Computed values

AlIr₂Mn (space group P4/mmm, #123) was studied in vdW-DF2, where its D(E) averaged from about 0.2 eV below to about 0.2 eV above E_F equals 0.450 states/eV per atom, its mean Fermi velocity ⟨v_F⟩ equals 2.892 10⁵ m/s, its spin polarisation in the vicinity of the Fermi level equals 95.31 % and its max. atomic spin moment m_s equals 3.299 Bohr magnetons.

Within r2SCAN+rVV10, ordered SnZnSe₀.₅Te₁.₅ (space group P3m1, #156) is found to have an average volume per atom of 34.7 Å3/atom.

CaMnO₂ (space group P4/mmm, #123) was studied in PBEsol (remark: not the ground state), where its average volume per atom equals 11.6 Å3/atom.

IrLiO₆Sn₂ (space group R3, #146) (lattice parameters set to LiIrPb₂O₆ values) was studied in r2SCAN, where its shear modulus (VRH average) equals 63.68 GPa, its E_Hill equals 151.3 GPa, its stiffness matrix element C11 equals 187.8 GPa, its stiffness matrix element C12 equals 44.72 GPa, its stiffness matrix element C13 equals 38.29 GPa and its stiffness matrix element C33 equals 123.9 GPa.

InOS₂Y (space group P4/nmm, #129) was studied in RS-DDH, where its theoretical lowest direct bandgap equals 2.325 eV.

AsAuCa (space group P6̄m2, #187) was studied in LDA, where its ΔE_f equals -0.88 eV per atom.

Within PBEsol, SbB4N5 (space group I-4) is found to have an average volume per atom of 7.6 Å3/atom.

GeIn₄Sb₂Te (space group I4̄2m, #121) was studied in HSE06, where its theoretical lowest direct bandgap equals 0.304 eV.

ordered InSnSb₀.₂₅As₀.₇₅ (space group P4̄3m, #215) was studied in r2SCAN, where its ΔE_f equals 0.23 eV per atom.

MnNdOTe₂ (space group C2/m, #12) was studied in PBEsol, where its theoretical bandgap energy equals 0.00 eV.

ordered Mg₀.₄Zn₀.₆O (space group Imm2, #44) (ε_biax = -4.5% in the (001) plane) was studied in PBEsol (remark: doubtful), where its hole effective mass m_h* harmonically averaged over directions equals 0.784 m₀.

AgHfZr₂ (space group P4/mmm, #123) was studied in r2SCAN, where its cell length a equals 3.186 Å, its length of lattice vector c equals 8.420 Å, its density ρ equals 9.110 g/cm³, its mean nearest-neighbour (NN) spacing equals 3.060 Å, its minimum first-shell distance around Ag equals 3.035 Å and its longest Ag–neighbour distance in the first coordination sphere equals 3.186 Å.

Within PBEsol0, ordered Mg₀.₄Cd₀.₆S₀.₆Se₀.₄ (space group Imm2, #44) (under uniaxial strain of +0.5% in the [001] direction) is found to have a theoretical bandgap energy of 2.89 eV.

In2SSe2 (space group R3m) (on the lattice of Sb2SSe2) was studied in HSE06+D3(BJ), where its theoretical lowest direct bandgap equals 1.314 eV.

Cd₆S₂Se₃Te (space group Pm, #6) was studied in rSCAN (remark: doubtful: it includes the strain energy of another functional's geometry), where its ΔE_f equals -0.72 eV per atom.

Ga₂Hf₃ (space group P4/mbm, #127) (+3% biaxial strain parallel to (001), zero out-of-plane strain) was studied in r2SCAN, where its mean nearest-neighbour (NN) spacing equals 2.748 Å, its minimum first-shell distance around Ga equals 2.606 Å and its longest Ga–neighbour distance in the first coordination sphere equals 2.947 Å.